Crystal & Space group & Case & Theory & Net p spin on the atom (in its PAW sphere) [electrons] \\
\hline
monoclinic HfO2 & P21/c & La–Nb complex (La_Hf–Nb_Hf), charge +2, spin 1, about C1 symmetry, nucleus: O with 1 O at 2.09 Å and 4 Hf at 2.20 to 2.51 Å, 8.06 Å from the atom with the most spin & hybrid DFT (HSE06) & 0.414 \\